Simulation summary

HSE06 on r2SCAN geometries gives crystalline BAs (F-43m) containing 3.12 Ge_B impurities per hundred B sites (1.1×10²¹ cm⁻³) (periodic array of neutral dopants, at the undoped r2SCAN lattice, no spin-orbit coupling) (remark: this method missed its lab check) a computed ΔEg (undoped host, same electron density, jellium background) of -0.030 eV, an optical effective mass m*_opt of the dopant-free host with as many extra electrons and a uniform neutralizing background of 0.366 m₀ and a bare plasma energy of the jellium-doped host at the same electron density of 2.07 eV.
HSE06 on r2SCAN geometries predicts that ZnSe (F-43m) with Br on 6.25% of the Se sites (1.4×10²¹ cm⁻³) (periodic array of neutral dopants, at the undoped r2SCAN lattice, no spin-orbit coupling) (remark: this method missed its lab check) has a computed ΔEg (undoped host, same electron density, jellium background) of -0.135 eV.
HSE06 on r2SCAN geometries predicts that crystalline BP (F-43m) containing 3.12 Ge_P impurities per hundred P sites (1.3×10²¹ cm⁻³) (periodic array of neutral dopants, at the undoped r2SCAN lattice, no spin-orbit coupling) (remark: this method missed its lab check) has a computed hole-induced band gap change in the pristine host (jellium model, equal carrier density) of -0.018 eV, an optical effective mass m*_opt of the dopant-free host with as many holes and a uniform neutralizing background of 0.411 m₀ and an unscreened plasma energy Ep of the host crystal with the same hole density compensated by jellium instead of dopant ions of 2.12 eV.
LAK on r2SCAN geometries predicts that α-Ga2O3 (R-3c) with F/(F+O) = 4.17% (2.6×10²¹ cm⁻³) (periodic array of neutral dopants, at the undoped r2SCAN lattice, no spin-orbit coupling) (remark: the same calculation in HSE06 missed its lab check) has a computed ΔEg (undoped host, same electron density, jellium background) of -0.030 eV, an optical effective mass m*_opt of the dopant-free host with as many extra electrons and a uniform neutralizing background of 0.532 m₀ and a bare plasma energy of the jellium-doped host at the same electron density of 2.59 eV.
HSE06 on r2SCAN+rVV10 geometries predicts that hexagonal 2H-MoSe2 (P63/mmc) with Se sites 2.08% occupied by Sb (6.7×10²⁰ dopants/cm³) (bulk layered crystal, periodic array of neutral dopants, at the undoped r2SCAN+rVV10 lattice, no spin-orbit coupling) (remark: this method missed its lab check) has a computed hole-induced band gap change in the pristine host (jellium model, equal carrier density) of -0.033 eV.
LAK on r2SCAN geometries predicts that MgZnO2 (Pmc2₁) with Ce replacing 3.12% of the Zn atoms, a dopant density of 6.6×10²⁰ cm⁻³ (ordered alloy, periodic array of neutral dopants, at the undoped r2SCAN lattice, no spin-orbit coupling) (remark: the same calculation in HSE06 missed its lab check) has a computed ΔEg (undoped host, same electron density, jellium background) of -0.004 eV, a blue shift of the absorption edge of the undoped host at the same electron concentration in jellium of 0.742 eV, an optical effective mass m*_opt of the dopant-free host with as many extra electrons and a uniform neutralizing background of 0.440 m₀ and a bare plasma energy of the jellium-doped host at the same electron density of 1.44 eV.
r2SCAN predicts that In2O3 (Ia-3) with Se on 3.12% of the In sites (9.5×10²⁰ cm⁻³) (periodic array of neutral dopants, site beside 6 O, at the undoped r2SCAN lattice, site symmetry 1, no spin-orbit coupling) (remark: the same calculation in HSE06 missed its lab check; another form is close in energy, and other methods may prefer it) has a computed ΔEg (undoped host, same electron density, jellium background) of -0.020 eV, a blue shift of the absorption edge of the undoped host at the same electron concentration in jellium of 1.206 eV, an optical effective mass m*_opt of the dopant-free host with as many extra electrons and a uniform neutralizing background of 0.388 m₀ and a bare plasma energy of the jellium-doped host at the same electron density of 1.84 eV.
r2SCAN gives iodine-doped SnO2 (space group P42/mnm) with 2.08% of the oxygen substituted (1.1×10²¹ dopant atoms/cm³) (periodic array of neutral dopants, at the undoped r2SCAN lattice, site symmetry m, no spin-orbit coupling) (remark: the same calculation in HSE06 missed its lab check; another form is close in energy, and other methods may prefer it) a computed ΔEg (undoped host, same electron density, jellium background) of -0.007 eV, a blue shift of the absorption edge of the undoped host at the same electron concentration in jellium of 1.483 eV, an optical effective mass m*_opt of the dopant-free host with as many extra electrons and a uniform neutralizing background of 0.405 m₀ and a bare plasma energy of the jellium-doped host at the same electron density of 1.98 eV.
r2SCAN gives Zn-doped Si3Ge (P-4m2, 6.25% of Ge sites substituted, 7.5×10²⁰ cm⁻³) (ordered alloy, periodic array of neutral dopants, at the undoped r2SCAN lattice, no spin-orbit coupling) (remark: the same calculation in HSE06 missed its lab check) a computed hole-induced band gap change in the pristine host (jellium model, equal carrier density) of 0.031 eV, an optical effective mass m*_opt of the dopant-free host with as many holes and a uniform neutralizing background of 0.376 m₀ and an unscreened plasma energy Ep of the host crystal with the same hole density compensated by jellium instead of dopant ions of 2.35 eV.
r2SCAN predicts that I_S-doped wurtzite CdS (P63mc, 2.78% of S sites, 5.5×10²⁰ cm⁻³) (periodic array of neutral dopants, at the undoped r2SCAN+rVV10 lattice, no spin-orbit coupling) (remark: the same calculation in HSE06 missed its lab check) has a computed ΔEg (undoped host, same electron density, jellium background) of -0.016 eV, a blue shift of the absorption edge of the undoped host at the same electron concentration in jellium of 1.077 eV, an optical effective mass m*_opt of the dopant-free host with as many extra electrons and a uniform neutralizing background of 0.375 m₀ and a bare plasma energy of the jellium-doped host at the same electron density of 1.43 eV.
TASK on r2SCAN geometries predicts that ZnTe (space group F-43m) doped with 2.8×10²⁰ cm⁻³ N occupying 1.56% of the Te sublattice (periodic array of neutral dopants, at the undoped r2SCAN+rVV10 lattice, no spin-orbit coupling) (remark: the same calculation in HSE06 missed its lab check) has a computed hole-induced band gap change in the pristine host (jellium model, equal carrier density) of 0.000 eV, an upward shift of the absorption onset energy (pristine host, same hole density, uniform neutralising background) of 0.199 eV, an optical effective mass m*_opt of the dopant-free host with as many holes and a uniform neutralizing background of 0.508 m₀ and an unscreened plasma energy Ep of the host crystal with the same hole density compensated by jellium instead of dopant ions of 0.869 eV.
LAK on r2SCAN geometries predicts that InGaZnO4 in the R3m structure with 11.1% B occupancy of the Zn positions (dopant density 1.4×10²¹ cm⁻³) (crystal with Ga and Zn in separate layers, periodic array of neutral dopants, at the undoped r2SCAN lattice, site symmetry m, no spin-orbit coupling) (remark: the same calculation in HSE06 missed its lab check; another form is close in energy, and other methods may prefer it) has a computed ΔEg (undoped host, same electron density, jellium background) of 0.017 eV, a blue shift of the absorption edge of the undoped host at the same electron concentration in jellium of 1.343 eV, an optical effective mass m*_opt of the dopant-free host with as many extra electrons and a uniform neutralizing background of 0.465 m₀ and a bare plasma energy of the jellium-doped host at the same electron density of 2.01 eV.
TASK on r2SCAN geometries gives diamond (Fd-3m) with As on 3.12% of the C sites (5.5×10²¹ cm⁻³) (periodic array of neutral dopants, at the undoped r2SCAN lattice, no spin-orbit coupling) (remark: the same calculation in HSE06 missed its lab check) a computed ΔEg (undoped host, same electron density, jellium background) of -0.037 eV, an optical effective mass m*_opt of the dopant-free host with as many extra electrons and a uniform neutralizing background of 0.435 m₀ and a bare plasma energy of the jellium-doped host at the same electron density of 4.19 eV.
HSE06 on r2SCAN geometries gives AlAs (space group F-43m) doped with 6.8×10²⁰ cm⁻³ Cd occupying 3.12% of the Al sublattice (periodic array of neutral dopants, at the undoped r2SCAN lattice, no spin-orbit coupling) (remark: this method missed its lab check) a computed hole-induced band gap change in the pristine host (jellium model, equal carrier density) of 0.004 eV, an optical effective mass m*_opt of the dopant-free host with as many holes and a uniform neutralizing background of 0.529 m₀ and an unscreened plasma energy Ep of the host crystal with the same hole density compensated by jellium instead of dopant ions of 1.33 eV.
HSE06 on r2SCAN geometries predicts that crystalline BAs (F-43m) containing 6.25 Mg_B impurities per hundred B sites (2.3×10²¹ cm⁻³) (periodic array of neutral dopants, at the undoped r2SCAN lattice, no spin-orbit coupling) (remark: this method missed its lab check) has a computed hole-induced band gap change in the pristine host (jellium model, equal carrier density) of -0.035 eV, an optical effective mass m*_opt of the dopant-free host with as many holes and a uniform neutralizing background of 0.374 m₀ and an unscreened plasma energy Ep of the host crystal with the same hole density compensated by jellium instead of dopant ions of 2.90 eV.